DFT results

## V$_{5}$S$_{4}$ in I4/m, No. 87, [001] axis strained uniaxially by +0.5%
r²SCAN results
density of electronic states g(E) within roughly 0.2 eV on either side of the Fermi level: 0.613 states/eV per atom
strain energy: 0.264 meV/atom
axial stress under uniaxial loading (tensile positive): 1.139 GPa

## Al$_{3}$Ag$_{4}$La$_{2}$Si in P-4m2, No. 115
GGA-PBEsol results
remark: doubtful
density of electronic states g(E) within roughly 0.2 eV on either side of the Fermi level: 0.606 states/eV per atom

## Mo$_{2}$Co$_{4}$NbTa in P-4m2, No. 115, fixed TaNbW$_{4}$Mo$_{2}$ cell
OFR2 results
density of electronic states g(E) within roughly 0.2 eV on either side of the Fermi level: 1.130 states/eV per atom
spin polarisation of the electronic states near the Fermi level: -10.86 %
maximum local spin moment: 1.996 μB

## In$_{3}$Sb$_{2}$As in I4/mmm, No. 139, uniaxially strained by +1.6% along [110], zero transverse strain
AM05 results
density of electronic states g(E) within roughly 0.2 eV on either side of the Fermi level: 0.592 states/eV per atom